Q: What does r2SCAN give for Cd3Be2SeTe4 (I-4m2) (remark: without LO-TO splitting)?
A: The ω_max(Γ) is 455 cm⁻¹.

Q: What does PET-MAD-S 1.6 (machine-learned potential) give for Ti2Rh (I4/mmm) (+1% equibiaxial strain in (100)) (remark: without LO-TO splitting)?
A: The ω_max(Γ) is 326 cm⁻¹.

Task: estimate the PBE0-1/3 result for KBr2 (C2/m) (remark: without LO-TO splitting).
Answer: ω_max(Γ) 200 cm⁻¹

Task: estimate the HSE06 result for SrCaZnAs2 (Cmc21) (+1.6% equibiaxial strain in (100)) (remark: without LO-TO splitting).
Answer: ω_max(Γ) 247 cm⁻¹

Q: What does PBEsol give for CuAlSe2 (P3m1) (remark: without LO-TO splitting)?
A: The ω_max(Γ) is 411 cm⁻¹.

Q: What does HSEsol give for HfRuCoGa (F-43m) (remark: without LO-TO splitting)?
A: The ω_max(Γ) is 248 cm⁻¹.

Task: estimate the PET-OMAD-S (machine-learned potential) result for SrPdAs (P63/mmc) (remark: without LO-TO splitting).
Answer: ω_max(Γ) 232 cm⁻¹

Task: estimate the PET-OMAD-S (machine-learned potential) result for TiTaNb2 (F-43m) (remark: without LO-TO splitting).
Answer: ω_max(Γ) 218 cm⁻¹

Q: What does PBEsol give for BaIn2Ga2 (I4/mmm) (at a pressure of 4 GPa) (remark: without LO-TO splitting)?
A: The ω_max(Γ) is 242 cm⁻¹.

Task: estimate the r2SCAN result for Cd2SnSiP4 (I-4) (-2.4% equibiaxial strain in (110)) (remark: without LO-TO splitting).
Answer: ω_max(Γ) 483 cm⁻¹

Task: estimate the r2SCAN result for RbKSeS (P3m1) (remark: without LO-TO splitting).
Answer: ω_max(Γ) 358 cm⁻¹

Q: What does r2SCAN give for Sn2GeSi (C2) (ε = +2.4% along [100], all other strain components zero) (remark: without LO-TO splitting)?
A: The ω_max(Γ) is 413 cm⁻¹.

Task: estimate the PBEsol result for SrPd2As2 (I4/mmm) (remark: without LO-TO splitting).
Answer: ω_max(Γ) 209 cm⁻¹

Q: What does PET-OMat-S (machine-learned potential) give for CsInSe (C2/m) (remark: doubtful: it relaxed to a cell whose proportions differ from the given one's by over 8%; without LO-TO splitting)?
A: The ω_max(Γ) is 137 cm⁻¹.

Q: What does PBEsol0+SOC give for LiSc2NbO6 (R3) (remark: without LO-TO splitting)?
A: The ω_max(Γ) is 761 cm⁻¹.

Q: What does r2SCAN give for VMnAl2 (F-43m) (remark: without LO-TO splitting)?
A: The ω_max(Γ) is 431 cm⁻¹.